DFT results

hydroxylated bixbyite In$_2$O$_3$(111) surface with 3.4 bridging OH groups per nm², In atom (in C2H6In; bonded to 2 C, and to 2 O of the surface) of the adsorbed product of the step O-H* + InMe3 → O-InMe2* + CH4, coverage 0.56 per nm² by HSE06 ΔSCF on r2SCAN+rVV10 geometries (remark: its lab check passed, but had no case like this; the product may have lower forms) -> indium 3d5/2 core-electron binding energy shift (ΔCEBE) from the same level in the substrate 0.51 eV